Computed values

According to harmonic transition-state theory on r2SCAN+rVV10//rev-vdW-DF2, the reaction AlCl3* + CuI* → AlCl3I* + Cu* on Al/Cu-terminated η2-CuAl(001) (axes b < c < a) (remark: the same calculation in rev-vdW-DF2 missed its lab check on barriers; the barrier may be too low, as DFT didn't follow the whole path) has a log10 of the forward reaction rate per site in s⁻¹ at unit coverages and 200 °C of -6.2, a log10 of the forward reaction rate per site in s⁻¹ at unit coverages and 300 °C of -3.0, a log10 of the forward reaction rate per site in s⁻¹ at unit coverages and 400 °C of -0.7 and a log10 of the reverse rate constant in s⁻¹ at 300 °C, per site at unit coverages of 5.2.
At the harmonic transition-state theory on rev-vdW-DF2 level, the reaction (CH3)2NNH2* → CH3N(CH2)NH2* + H* on Ru(0001) precovered with 9.8 NH per nm² (1.02 nm² cell) (remark: this method missed its lab check on clean surfaces' barriers; the layer rearranges into a higher form than its reference, and a lower one may exist; may be too fast, as any rise to the separated fragments isn't counted) shows a log10(kf/s⁻¹) at 200 °C of 1.8, a log10(kf/s⁻¹) at 300 °C of 3.4, a log10(kf/s⁻¹) at 400 °C of 4.6 and a log10 γ (reaction probability per gas-phase collision with the surface, no blocking by the layer, 300 °C) of -7.7.
At the harmonic transition-state theory on r2SCAN+rVV10//rev-vdW-DF2 level, cyclo[CH(SiI₂)CHCHCHCH]* → cyclo[CH(SiI)CHCHCHCH]* + I* on the Ni/Si-terminated NiSi(010) surface (axes b < a < c) (remark: the same calculation in rev-vdW-DF2 missed its lab check on barriers; a bond is so stretched that an adsorbate may be little more than its pieces) shows a log10(kf/s⁻¹) at 200 °C of 11.1, a log10(kf/s⁻¹) at 300 °C of 11.3 and a log10(kf/s⁻¹) at 400 °C of 11.5.
At the harmonic transition-state theory on rev-vdW-DF2 level, Si₂H₆* dissociation into SiH₃SiH₂* and H* on Si-terminated NiSi₂(111) with 9.5 preadsorbed Cl atoms per nm² (1.15 nm² cell) (remark: this method missed its lab check on clean surfaces' barriers; the surface itself rearranges; the layer rearranges into a higher form than its reference, and a lower one may exist) shows a log10(kf/s⁻¹) at 200 °C of -4.6, a log10(kf/s⁻¹) at 300 °C of -1.8, a log10(kf/s⁻¹) at 400 °C of 0.1, a log10 of the reverse rate constant in s⁻¹ at 300 °C, per site at unit coverages of 5.9 and a log10 γ (reaction probability per gas-phase collision with the surface, no blocking by the layer, 300 °C) of -14.6.
At the harmonic transition-state theory on optB88-vdW//rev-vdW-DF2 level, CO* decomposition to C* and O* over iodine-covered Mo(110) (6.2 I adatoms per nm²) (1.12 nm² cell) (remark: the same calculation in rev-vdW-DF2 missed its lab check on clean surfaces' barriers; the barrier may be too high, as the path starts above the reactants' lowest state) shows a log10(kf/s⁻¹) at 200 °C of -1.4, a log10(kf/s⁻¹) at 300 °C of 0.9, a log10(kf/s⁻¹) at 400 °C of 2.6 and a log10 of the reverse rate constant in s⁻¹ at 300 °C, per site at unit coverages of -9.2.
At the harmonic transition-state theory on rev-vdW-DF2 level, the reaction Co(CO)₃(NO)* → Co(CO)₃* + NO* on Si-terminated CoSi₂(111) precovered with 5.4 CH₃ per nm² (1.12 nm² cell) (remark: this method missed its lab check on clean surfaces' barriers; the surface itself rearranges; may be too fast, as any rise to the separated fragments isn't counted) shows a log10(kf/s⁻¹) at 200 °C of 8.7, a log10(kf/s⁻¹) at 300 °C of 9.4 and a log10(kf/s⁻¹) at 400 °C of 9.9.
At the harmonic transition-state theory on r2SCAN+rVV10//rev-vdW-DF2 level, the reaction Ru(acac)2(CO)2* → Ru(acac)(CO)2* + acac* on Al-terminated RuAl(100) precovered with 1.9 acac per nm² (1.61 nm² cell, acac: acetylacetonate) (remark: the same calculation in rev-vdW-DF2 missed its lab check on clean surfaces' barriers; an adsorbed state may be short-lived; the barrier may be far too high, as the path may not begin at the reactant's lowest pose; may be too fast, as any rise to the separated fragments isn't counted) shows a log10(kf/s⁻¹) at 200 °C of -0.3, a log10(kf/s⁻¹) at 300 °C of 2.2 and a log10(kf/s⁻¹) at 400 °C of 3.9.
According to harmonic transition-state theory on RPBE//rev-vdW-DF2, TiBr₄* dissociation to TiBr₃* + Br* on the (110) face of Al-terminated Al₃Ti carrying 7.1 CH₃ per nm² (1.4 nm² cell) (remark: an adsorbed state may be short-lived; the layer has a lower arrangement that the search missed; the search may have missed a lower arrangement of the layer; the layer is metastable; getting through the layer probably has a higher barrier; may be too fast, as any rise to the separated fragments isn't counted; the reactant is unbound in this method, so this means little) has a log10(kf/s⁻¹) at 200 °C of -25.5, a log10(kf/s⁻¹) at 300 °C of -19.0 and a log10(kf/s⁻¹) at 400 °C of -14.5.